DFT-r2SCAN predicts that an O atom (bonded to 1 In and 3 Zn; 3.03 Å from the defect) at an O vacancy holding one H (charge -1; as H on metal; the missing O was bonded to 2 In and 1 Zn; nearest metals Zn at 1.4 Å, Ga at 1.5 Å, In at 2.4 Å, Zn at 2.9 Å and Zn at 3.5 Å) in amorphous InGaZnO₄ cooled from the melt at 3 K/ps (remark: such values missed their lab check; a learned potential made the glass; metals trap two of the electrons, and in HSE06 such forms are almost never as stable as charge +1) has a ¹⁷O quadrupolar coupling constant C_Q of -2.49 MHz and an electric-field-gradient (EFG) asymmetry η of 0.42.